Calculated properties

We ran LDA on r2SCAN+rVV10 geometries on the Rh(111)/Pca2_1-Hf₀.₅Zr₀.₅O₂(111)/Rh(111) junction in short circuit (6 cation planes thick, ordered alloy, fcc Rh strained to fit the film, abrupt single-domain model, polarization counted from cubic fluorite, with 1/2 N added for each outermost cation at its top interface, polarized away from the top interface) (remark: not checked against measurements; includes any change in the interface's reconstruction) and found that its energy change on adding nitrogen to the stoichiometric interface from N₂ at 0 K, no correction applied is -0.28 eV per N added.